compound  symmetry  system  functional  remark  result  lab value
cubic Mn23C6  No. 225  at 6 GPa  GGA-PBEsol  doubtful  a 10.17 Å; theoretical density 8.440 g/cm^3; average nearest-neighbor distance 2.056 Å; shortest C–neighbor distance in the first coordination shell 2.013 Å; maximum distance from C to its first-shell neighbors 2.034 Å; (V − V_0)/V_0 -2.179 %  Mn23C6 (Fm-3m) at ambient pressure: density = 7.53 g/cm³ (X-ray density); Mn23C6 (cubic, Fm-3m) at ambient pressure: a = 10.598 Å
tetragonal Fe5CoPd2Ni2  No. 123  -1% equibiaxial strain in (001)  GGA-PBEsol  -  a 2.572 Å; c 17.73 Å; theoretical density 9.466 g/cm^3; average nearest-neighbor distance 2.499 Å; shortest Fe–neighbor distance in the first coordination shell 2.449 Å; maximum distance from Fe to its first-shell neighbors 2.649 Å  -